First-principles data

crystal	symmetry	system	theory	result	expt.
hexagonal GaAl₂BC₃	P6₃mc, No. 186	-	r2SCAN+rVV10	ρ 3.52 g/cm³; atomization energy per atom 5.75 eV/atom	-
tetragonal Ba₇B₃₀	P4/mmm, No. 123	-	r2SCAN	ρ 4.29 g/cm³; decomposition energy ΔEd (compound minus competing phases) 33 meV/atom; atomization energy per atom 5.85 eV/atom; Fermi-level density of states 0.06 per eV per atom	-
rhombohedral NaHf₂TaN₄	R-3m, No. 166	-	r2SCAN	ρ 10.68 g/cm³; decomposition energy ΔEd (compound minus competing phases) 108 meV/atom; atomization energy per atom 6.59 eV/atom; Fermi-level density of states 0.15 per eV per atom	-
monoclinic Bi₁₆CrMoSb₁₄Te₄₈	Cm, No. 8	-	r2SCAN+rVV10	ρ 6.99 g/cm³; decomposition energy ΔEd (compound minus competing phases) 17 meV/atom; atomization energy per atom 2.82 eV/atom	-
LuNiAg	Cmcm	-	r2SCAN	ρ 10.52 g/cm³; decomposition energy ΔEd (compound minus competing phases) 24 meV/atom; atomization energy per atom 4.31 eV/atom; Fermi-level density of states 0.62 per eV per atom	-
hexagonal NaTaS₂	P-6m2, No. 187	-	r2SCAN	ρ 6.26 g/cm³; decomposition energy ΔEd (compound minus competing phases) 14 meV/atom; atomization energy per atom 5.09 eV/atom	-
trigonal Mg₂₉Hf₆BiN₄	P3m1, No. 156	-	r2SCAN	ρ 4.11 g/cm³; decomposition energy ΔEd (compound minus competing phases) 40 meV/atom; atomization energy per atom 3.11 eV/atom; Fermi-level density of states 0.37 per eV per atom	-
hexagonal K₂Sc₆Te₉	P-62m, No. 189	-	PBEsol	ρ 4.80 g/cm³; decomposition energy ΔEd (compound minus competing phases) 17 meV/atom; Fermi-level density of states 0.38 per eV per atom	-
orthorhombic HfTa₂Co₂CuInSn₂	Imm2, No. 44	-	r2SCAN	ρ 11.02 g/cm³; atomization energy per atom 5.14 eV/atom	-
hexagonal Hf₂₃Sn₁₂	P-62m, No. 189	spin polarisation off	r2SCAN	ρ 12.09 g/cm³; atomization energy per atom 5.60 eV/atom; Fermi-level density of states 0.572 per eV per atom	-
orthorhombic Tl₂GeO₃	Cmc2₁, No. 36	-	r2SCAN	ρ 7.80 g/cm³; decomposition energy ΔEd (compound minus competing phases) 22 meV/atom; atomization energy per atom 4.08 eV/atom	-
tetragonal BaCuSeCl	P4/nmm, No. 129	-	r2SCAN	ρ 5.30 g/cm³; decomposition energy ΔEd (compound minus competing phases) 118 meV/atom; atomization energy per atom 4.09 eV/atom	-
Ca4Ir7Ge6	Im-3m	-	r2SCAN	ρ 11.11 g/cm³; decomposition energy ΔEd (compound minus competing phases) 62 meV/atom; atomization energy per atom 5.45 eV/atom; Fermi-level density of states 0.43 per eV per atom	-
orthorhombic K₂TiO₃ (potassium metatitanate)	Cmce, No. 64	-	r2SCAN	ρ 2.70 g/cm³; decomposition energy ΔEd (compound minus competing phases) 18 meV/atom; atomization energy per atom 5.12 eV/atom	K2TiO3 (orthorhombic, Cmcm): density = 3.1 g/cm³ (298 K)
orthorhombic BaNbCN	Cmce, No. 64	-	r2SCAN	ρ 5.32 g/cm³; decomposition energy ΔEd (compound minus competing phases) 215 meV/atom; atomization energy per atom 5.87 eV/atom	-
triclinic KTlIn₂Ta₃WO₁₂	P-1, No. 2	-	r2SCAN	ρ 7.80 g/cm³; atomization energy per atom 6.09 eV/atom; Fermi-level density of states 0.14 per eV per atom	-
tetragonal Y₈MgCd₃Se₁₆	P-4m2, No. 115	-	r2SCAN+rVV10	ρ 4.90 g/cm³; decomposition energy ΔEd (compound minus competing phases) 5 meV/atom; atomization energy per atom 4.81 eV/atom	-
monoclinic Ni₂₆Pt₅AuGe₃₁B	Pm, No. 6	-	r2SCAN	ρ 9.32 g/cm³; decomposition energy ΔEd (compound minus competing phases) 30 meV/atom; atomization energy per atom 4.63 eV/atom; Fermi-level density of states 0.27 per eV per atom	-
orthorhombic Sr₇Ge₂S₆	Fmm2, No. 42	-	r2SCAN	ρ 3.57 g/cm³; decomposition energy ΔEd (compound minus competing phases) 163 meV/atom; atomization energy per atom 4.46 eV/atom	-
Fr3SbTe3	Pnma	-	r2SCAN+D4	ρ 5.25 g/cm³; decomposition energy ΔEd (compound minus competing phases) 18 meV/atom	-
CdI2-type silicon disulfide	-	-	optB86b-vdW	ρ 2.79 g/cm³; decomposition energy ΔEd (compound minus competing phases) 55 meV/atom	SiS2 (orthorhombic, Ibam): density = 2.04 g/cm³
monoclinic Na₂SrGeSb₂(PO₄)₆	C2/c, No. 15	-	r2SCAN	ρ 3.76 g/cm³; decomposition energy ΔEd (compound minus competing phases) 6 meV/atom; atomization energy per atom 5.08 eV/atom	-
tetragonal Cs₂Ba₃Mn₂Mo₃O₂₀	I-4, No. 82	-	r2SCAN	ρ 4.28 g/cm³; decomposition energy ΔEd (compound minus competing phases) 28 meV/atom; atomization energy per atom 5.19 eV/atom	-
monoclinic KPb₆TcS₂₄	Pm, No. 6	-	r2SCAN+rVV10	ρ 4.40 g/cm³; decomposition energy ΔEd (compound minus competing phases) 168 meV/atom; atomization energy per atom 3.34 eV/atom	-
trigonal RbCuPtS₃	P-31m, No. 162	-	r2SCAN	ρ 5.52 g/cm³; decomposition energy ΔEd (compound minus competing phases) 31 meV/atom; atomization energy per atom 3.88 eV/atom	-
cubic Ta₃Re	Fm-3m, No. 225	-	PBEsol	ρ 18.22 g/cm³; decomposition energy ΔEd (compound minus competing phases) 36 meV/atom; Fermi-level density of states 0.75 per eV per atom	-
rhombohedral Sc₅Hf₅C₂N₈	R-3m, No. 166	-	r2SCAN	ρ 8.92 g/cm³; decomposition energy ΔEd (compound minus competing phases) 14 meV/atom; atomization energy per atom 7.21 eV/atom; Fermi-level density of states 0.16 per eV per atom	-
O1-NiO2	P-3m1	-	r2SCAN+U+rVV10	ρ 5.21 g/cm³	-
Li5Y5Al4Si2P4N20	I-4	-	r2SCAN	ρ 4.03 g/cm³; decomposition energy ΔEd (compound minus competing phases) 52 meV/atom; atomization energy per atom 5.38 eV/atom	-
rhombohedral Li₂₀Al₄H₇F₂₅	R3, No. 146	-	r2SCAN	ρ 2.30 g/cm³; decomposition energy ΔEd (compound minus competing phases) 23 meV/atom; atomization energy per atom 4.23 eV/atom	-
cubic Ni₇FeO₈	Fm-3m, No. 225	-	r2SCAN+U	ρ 6.65 g/cm³; decomposition energy ΔEd (compound minus competing phases) 24 meV/atom	-
monoclinic Na₂MgHfTe₄	P2/m, No. 10	-	r2SCAN+rVV10	ρ 5.56 g/cm³; decomposition energy ΔEd (compound minus competing phases) 13 meV/atom; atomization energy per atom 3.66 eV/atom	-